Calculated properties

ZrNb2O5 (R-3) was studied in r2SCAN meta-GGA, where its formation energy per atom equals -3.0 eV per atom.